DFT results

Crystal	System	Theory	Remark	Result
gas-phase reaction Rh(MeCp)(C2H4)2 + H2 → RhH(C2H4)2 + MeCpH	-	PBE0-D3(BJ)	-	modulus of the imaginary harmonic frequency of the transition structure 1106 cm^-1; rTS(H-H, breaking) 1.170 Å; interatomic distance between rhodium and carbon in the transition state, for the bond that breaks 2.716 Å; interatomic distance between carbon and hydrogen in the transition state, for the bond that forms 1.451 Å; interatomic distance between rhodium and hydrogen in the transition state, for the bond that forms 1.629 Å
gas-phase reaction As(OEt)3 + NH3 → As(NH2)(OEt)2 + EtOH	-	PBE0-D3(BJ)	-	modulus of the imaginary harmonic frequency of the transition structure 569 cm^-1; interatomic distance between nitrogen and hydrogen in the transition state, for the bond that breaks 1.139 Å; interatomic distance between arsenic and oxygen in the transition state, for the bond that breaks 2.274 Å; interatomic distance between oxygen and hydrogen in the transition state, for the bond that forms 1.380 Å; interatomic distance between arsenic and nitrogen in the transition state, for the bond that forms 1.969 Å
gas-phase reaction InMe2(NEtMe) → InMe2(NHMe) + C2H4	-	PBE0-D3(BJ)	-	modulus of the imaginary harmonic frequency of the transition structure 1051 cm^-1; interatomic distance between carbon and hydrogen in the transition state, for the bond that breaks 1.678 Å; interatomic distance between nitrogen and carbon in the transition state, for the bond that breaks 1.532 Å; interatomic distance between nitrogen and hydrogen in the transition state, for the bond that forms 1.158 Å
gas-phase reaction SiCl3(NHEt) → SiCl3(NH2) + C2H4	-	PBE0-D3(BJ)	-	modulus of the imaginary harmonic frequency of the transition structure 2006 cm^-1; interatomic distance between carbon and hydrogen in the transition state, for the bond that breaks 1.347 Å; interatomic distance between nitrogen and carbon in the transition state, for the bond that breaks 2.086 Å; interatomic distance between nitrogen and hydrogen in the transition state, for the bond that forms 1.413 Å
the gas-phase reaction ZrCl4 + NH3 → ZrCl3(NH2) + HCl	-	PBE0-D3(BJ)	-	modulus of the imaginary harmonic frequency of the transition structure 79 cm^-1; interatomic distance between nitrogen and hydrogen in the transition state, for the bond that breaks 1.723 Å; interatomic distance between zirconium and chlorine in the transition state, for the bond that breaks 3.202 Å; interatomic distance between chlorine and hydrogen in the transition state, for the bond that forms 1.348 Å; interatomic distance between zirconium and nitrogen in the transition state, for the bond that forms 2.056 Å
the gas-phase reaction SbH2Et → SbH + C2H6	-	PBE0-D3(BJ)	-	modulus of the imaginary harmonic frequency of the transition structure 1169 cm^-1; interatomic distance between antimony and hydrogen in the transition state, for the bond that breaks 1.762 Å; interatomic distance between antimony and carbon in the transition state, for the bond that breaks 2.451 Å; interatomic distance between carbon and hydrogen in the transition state, for the bond that forms 1.471 Å
gas-phase reaction SiH2(NMe2)2 + NH3 → SiH(NH2)(NMe2)2 + H2	-	PBE0-D3(BJ)	-	modulus of the imaginary harmonic frequency of the transition structure 1337 cm^-1; interatomic distance between nitrogen and hydrogen in the transition state, for the bond that breaks 1.279 Å; interatomic distance between silicon and hydrogen in the transition state, for the bond that breaks 1.842 Å; d(H-H) of the forming bond in the transition state 1.049 Å; interatomic distance between silicon and nitrogen in the transition state, for the bond that forms 1.874 Å
gas-phase reaction Ta(nBu)Cl4 → TaHCl4 + C4H8	C4H8: 1-butene	PBE0-D3(BJ)	-	modulus of the imaginary harmonic frequency of the transition structure 86 cm^-1; interatomic distance between carbon and hydrogen in the transition state, for the bond that breaks 1.902 Å; interatomic distance between tantalum and carbon in the transition state, for the bond that breaks 2.502 Å; interatomic distance between tantalum and hydrogen in the transition state, for the bond that forms 1.763 Å
gas-phase reaction Zr(OEt)4 + H2S → Zr(OEt)3(SH) + EtOH	-	PBE0-D3(BJ)	-	modulus of the imaginary harmonic frequency of the transition structure 770 cm^-1; interatomic distance between sulfur and hydrogen in the transition state, for the bond that breaks 1.558 Å; interatomic distance between zirconium and oxygen in the transition state, for the bond that breaks 2.093 Å; interatomic distance between oxygen and hydrogen in the transition state, for the bond that forms 1.292 Å; interatomic distance between zirconium and sulfur in the transition state, for the bond that forms 2.928 Å
gas-phase reaction VOCl3 + H2O → VOCl2(OH) + HCl	-	PBE0-D3(BJ)	-	modulus of the imaginary harmonic frequency of the transition structure 591 cm^-1; interatomic distance between oxygen and hydrogen in the transition state, for the bond that breaks 1.345 Å; interatomic distance between vanadium and chlorine in the transition state, for the bond that breaks 2.730 Å; interatomic distance between chlorine and hydrogen in the transition state, for the bond that forms 1.429 Å; interatomic distance between vanadium and oxygen in the transition state, for the bond that forms 1.882 Å
gas-phase reaction Ta(NtBu)(NEt2)3 + H2 → Ta(NtBu)H(NEt2)2 + HNEt2	-	PBE0-D3(BJ)	-	modulus of the imaginary harmonic frequency of the transition structure 1117 cm^-1; rTS(H-H, breaking) 0.991 Å; interatomic distance between tantalum and nitrogen in the transition state, for the bond that breaks 2.148 Å; interatomic distance between nitrogen and hydrogen in the transition state, for the bond that forms 1.363 Å; interatomic distance between tantalum and hydrogen in the transition state, for the bond that forms 2.061 Å
the gas-phase reaction ZnCl(NHEt) → ZnHCl + HN=CHMe	-	PBE0-D3(BJ)	-	modulus of the imaginary harmonic frequency of the transition structure 748 cm^-1; interatomic distance between carbon and hydrogen in the transition state, for the bond that breaks 1.655 Å; interatomic distance between zinc and nitrogen in the transition state, for the bond that breaks 1.992 Å; interatomic distance between zinc and hydrogen in the transition state, for the bond that forms 1.682 Å
gas-phase reaction Y(NEtMe)3 + NH3 → Y(NH2)(NEtMe)2 + HNEtMe	-	PBE0-D3(BJ)	-	modulus of the imaginary harmonic frequency of the transition structure 1274 cm^-1; interatomic distance between nitrogen and hydrogen in the transition state, for the bond that breaks 1.288 Å; interatomic distance between yttrium and nitrogen in the transition state, for the bond that breaks 2.340 Å; interatomic distance between nitrogen and hydrogen in the transition state, for the bond that forms 1.355 Å; interatomic distance between yttrium and nitrogen in the transition state, for the bond that forms 2.370 Å
the gas-phase reaction ZnMe2 + H2O → ZnMe(OH) + CH4	-	PBE0-D3(BJ)	-	modulus of the imaginary harmonic frequency of the transition structure 1348 cm^-1; interatomic distance between oxygen and hydrogen in the transition state, for the bond that breaks 1.237 Å; interatomic distance between zinc and carbon in the transition state, for the bond that breaks 2.187 Å; interatomic distance between carbon and hydrogen in the transition state, for the bond that forms 1.416 Å; interatomic distance between zinc and oxygen in the transition state, for the bond that forms 2.000 Å
the gas-phase reaction Mg(OiPr)2 → Mg(OH)(OiPr) + propene	-	PBE0-D3(BJ)	-	modulus of the imaginary harmonic frequency of the transition structure 1220 cm^-1; interatomic distance between carbon and hydrogen in the transition state, for the bond that breaks 1.636 Å; interatomic distance between oxygen and carbon in the transition state, for the bond that breaks 1.576 Å; interatomic distance between oxygen and hydrogen in the transition state, for the bond that forms 1.101 Å
gas-phase reaction RuCp(dmpd) + NH3 → Ru(dmpd)(NH2) + CpH	dmpd: 2,4-dimethylpentadienyl	PBE0-D3(BJ)	-	modulus of the imaginary harmonic frequency of the transition structure 968 cm^-1; interatomic distance between nitrogen and hydrogen in the transition state, for the bond that breaks 1.461 Å; interatomic distance between ruthenium and carbon in the transition state, for the bond that breaks 2.986 Å; interatomic distance between carbon and hydrogen in the transition state, for the bond that forms 1.261 Å; interatomic distance between ruthenium and nitrogen in the transition state, for the bond that forms 2.046 Å
the gas-phase reaction As(OiPr)3 → As(OH)(OiPr)2 + propene	-	PBE0-D3(BJ)	-	modulus of the imaginary harmonic frequency of the transition structure 1557 cm^-1; interatomic distance between carbon and hydrogen in the transition state, for the bond that breaks 1.277 Å; interatomic distance between oxygen and carbon in the transition state, for the bond that breaks 2.125 Å; interatomic distance between oxygen and hydrogen in the transition state, for the bond that forms 1.399 Å
gas-phase reaction HfI4 + HF → HfFI3 + HI	-	PBE0-D3(BJ)	-	modulus of the imaginary harmonic frequency of the transition structure 615 cm^-1; interatomic distance between fluorine and hydrogen in the transition state, for the bond that breaks 1.239 Å; interatomic distance between hafnium and iodine in the transition state, for the bond that breaks 3.074 Å; interatomic distance between iodine and hydrogen in the transition state, for the bond that forms 1.817 Å; interatomic distance between hafnium and fluorine in the transition state, for the bond that forms 2.051 Å
gas-phase reaction Ti(NMe2)4 + H2O → Ti(NMe2)3(OH) + HNMe2	-	PBE0-D3(BJ)	-	modulus of the imaginary harmonic frequency of the transition structure 515 cm^-1; interatomic distance between oxygen and hydrogen in the transition state, for the bond that breaks 1.108 Å; interatomic distance between titanium and nitrogen in the transition state, for the bond that breaks 2.101 Å; interatomic distance between nitrogen and hydrogen in the transition state, for the bond that forms 1.405 Å; interatomic distance between titanium and oxygen in the transition state, for the bond that forms 2.262 Å
gas-phase reaction BH2(OiPr) → BH3 + Me2CO	-	PBE0-D3(BJ)	-	modulus of the imaginary harmonic frequency of the transition structure 219 cm^-1; interatomic distance between carbon and hydrogen in the transition state, for the bond that breaks 2.217 Å; interatomic distance between boron and oxygen in the transition state, for the bond that breaks 1.732 Å; interatomic distance between boron and hydrogen in the transition state, for the bond that forms 1.223 Å
the gas-phase reaction ZrCl3(OiPr) → ZrHCl3 + Me2CO	-	PBE0-D3(BJ)	a structure keeps a stray imaginary mode	modulus of the imaginary harmonic frequency of the transition structure 80 cm^-1; interatomic distance between carbon and hydrogen in the transition state, for the bond that breaks 2.400 Å; interatomic distance between zirconium and oxygen in the transition state, for the bond that breaks 2.215 Å; interatomic distance between zirconium and hydrogen in the transition state, for the bond that forms 1.859 Å
gas-phase reaction MoH(NMe2)3 → Mo(NMe2)2 + HNMe2	-	PBE0-D3(BJ)	a ground state's spin is unsure	modulus of the imaginary harmonic frequency of the transition structure 1106 cm^-1; interatomic distance between molybdenum and hydrogen in the transition state, for the bond that breaks 1.818 Å; interatomic distance between molybdenum and nitrogen in the transition state, for the bond that breaks 2.076 Å; interatomic distance between nitrogen and hydrogen in the transition state, for the bond that forms 1.291 Å
gas-phase reaction NiHBr → Ni + HBr	-	PBE0-D3(BJ)	-	modulus of the imaginary harmonic frequency of the transition structure 302 cm^-1; interatomic distance between nickel and hydrogen in the transition state, for the bond that breaks 1.707 Å; interatomic distance between nickel and bromine in the transition state, for the bond that breaks 2.936 Å; interatomic distance between bromine and hydrogen in the transition state, for the bond that forms 1.547 Å
the gas-phase reaction AsH2(OSiMe3) → AsH + SiMe3(OH)	-	PBE0-D3(BJ)	-	modulus of the imaginary harmonic frequency of the transition structure 1545 cm^-1; interatomic distance between arsenic and hydrogen in the transition state, for the bond that breaks 1.662 Å; interatomic distance between arsenic and oxygen in the transition state, for the bond that breaks 2.014 Å; interatomic distance between oxygen and hydrogen in the transition state, for the bond that forms 1.256 Å
gas-phase reaction Pt(MeCp)(CH3)3 → Pt(CH3)2 + cyclo[C(CH3)CH(CH3)CHCHCH]	-	PBE0-D3(BJ)	-	ν‡ (magnitude of the imaginary frequency) 511 cm^-1; shortest Pt-C distance in the transition state (breaking bond) 2.347 Å; longest Pt-C distance in the transition state (breaking bond) 2.423 Å; dTS(C–C) of the forming bond 2.073 Å
gas-phase reaction Ga(NMe2)3 + HF → GaF(NMe2)2 + HNMe2	-	PBE0-D3(BJ)	-	modulus of the imaginary harmonic frequency of the transition structure 122 cm^-1; interatomic distance between fluorine and hydrogen in the transition state, for the bond that breaks 1.040 Å; interatomic distance between gallium and nitrogen in the transition state, for the bond that breaks 1.905 Å; interatomic distance between nitrogen and hydrogen in the transition state, for the bond that forms 1.430 Å; interatomic distance between gallium and fluorine in the transition state, for the bond that forms 2.516 Å
gas-phase reaction AsH2(NMe2) → AsH + HNMe2	-	PBE0-D3(BJ)	-	modulus of the imaginary harmonic frequency of the transition structure 1497 cm^-1; interatomic distance between arsenic and hydrogen in the transition state, for the bond that breaks 1.639 Å; interatomic distance between arsenic and nitrogen in the transition state, for the bond that breaks 2.021 Å; interatomic distance between nitrogen and hydrogen in the transition state, for the bond that forms 1.402 Å
gas-phase reaction Hhfac → CF3CCC(CF3)O + H2O	Hhfac: hexafluoroacetylacetone (enol), hfac: hexafluoroacetylacetonate	PBE0-D3(BJ)	-	ν‡ (magnitude of the imaginary frequency) 1384 cm^-1; C-H separation at the saddle point for the dissociating bond 1.596 Å; C-O separation at the saddle point for the dissociating bond 1.513 Å; O-H separation at the saddle point for the nascent bond 1.139 Å
gas-phase reaction GaH2I → GaH + HI	-	PBE0-D3(BJ)	-	modulus of the imaginary harmonic frequency of the transition structure 398 cm^-1; interatomic distance between gallium and hydrogen in the transition state, for the bond that breaks 1.680 Å; interatomic distance between gallium and iodine in the transition state, for the bond that breaks 3.042 Å; interatomic distance between iodine and hydrogen in the transition state, for the bond that forms 1.938 Å
gas-phase reaction SiH2(NHtBu)2 → SiH(NHtBu) + tBuNH2	-	PBE0-D3(BJ)	-	modulus of the imaginary harmonic frequency of the transition structure 1524 cm^-1; interatomic distance between silicon and hydrogen in the transition state, for the bond that breaks 1.644 Å; interatomic distance between silicon and nitrogen in the transition state, for the bond that breaks 1.884 Å; interatomic distance between nitrogen and hydrogen in the transition state, for the bond that forms 1.358 Å
gas-phase reaction CH3CH2OH → C2H4 + H2O	-	PBE0-D3(BJ)	-	ν‡ (magnitude of the imaginary frequency) 1952 cm^-1; C-H separation at the saddle point for the dissociating bond 1.436 Å; C-O separation at the saddle point for the dissociating bond 1.833 Å; O-H separation at the saddle point for the nascent bond 1.237 Å
gas-phase reaction Si3H8 + H2O → SiH(SiH3)2(OH) + H2	-	PBE0-D3(BJ)	-	modulus of the imaginary harmonic frequency of the transition structure 1172 cm^-1; interatomic distance between oxygen and hydrogen in the transition state, for the bond that breaks 1.115 Å; interatomic distance between silicon and hydrogen in the transition state, for the bond that breaks 1.815 Å; d(H-H) of the forming bond in the transition state 1.163 Å; interatomic distance between silicon and oxygen in the transition state, for the bond that forms 1.871 Å